Computed values

r2SCAN meta-GGA gives Th2Cd3Pb3 in Pmmm a calculated band-gap energy (incl. SOC) of 0.00 eV. r2SCAN+rVV10 predicts that K3CeU3S8 in R-3m has a calculated band-gap energy (incl. SOC) of 0.00 eV.